GGA-PBE predicts that Pb2SnHfO6 (P4/mmm) has an average volume per atom of 14.2 Å3/atom. DFT-LDA gives cubic perovskite O$_{3}$SrTi a formation energy from the elements of -3.60 eV/atom. Measurements on O3SrTi (Pm-3m) find a formation enthalpy of -400.9 kcal/mol (298 K). revTPSS gives Ti2TaVSi4 (Pmmm) a formation energy from the elements of -0.52 eV/atom. GGA-PBEsol gives GaN$_{5}$Sc$_{3}$Y (Cm) an average volume per atom of 11.6 Å3/atom.